DFT results

SCAN gives monoclinic SnGe3Se3Te (Pm) ([100]–[010] shear strain: +3.6%) a hole eff. mass (directional harmonic avg.) of 0.263 m₀.

CHGNet 0.3.0 (machine-learned potential) gives tetragonal YBiV2O8 (I-4m2) ((110) biaxial strain, ε = +3%) an average volume per atom of 14.6 A^3/atom.

DFT-PBEsol gives rhombohedral Cd2STe (R3m) a ρ_calc of 5.449 g/cm^3, an average nearest-neighbour interatomic distance of 2.599 Å, a unit-cell parameter a of 4.352 Å, a unit-cell parameter c of 21.43 Å and a ⟨d⟩ from the Cd site to its 4 NNs of 2.676 Å.

PBE+D3(BJ) gives Mo3ReS4Se4 (P-6m2) a ΔEf of -0.69 eV per atom.